## trigonal K2FrF3 (P-3m1)
PET-MAD-S 1.6 (machine-learned potential) results
Hill-averaged shear modulus GH: 13.25 GPa
Young's modulus E in the Hill approximation: 34.67 GPa
second-order elastic constant C11: 47.87 GPa
second-order elastic constant C12: 19.18 GPa
second-order elastic constant C13: 24.24 GPa
second-order elastic constant C33: 41.00 GPa